Calculations on tetragonal potassium niobate with HSE06 yield a chain-to-chain alternation penalty (X, HSE06) of 1.47 eV/Å², a HSE06 cost of alternation along a chain (X) of 46.5 eV/Å² and a min. tilt force constant k_tilt (HSE06) of 1.61 eV/Å² for each anion that moves. With HSE06, we obtain for rhombohedral cesium germanium trichloride a chain-to-chain alternation penalty (X, HSE06) of 0.26 eV/Å², a HSE06 cost of alternation along a chain (X) of 7.1 eV/Å² and a min. tilt force constant k_tilt (HSE06) of 0.25 eV/Å² for each anion that moves.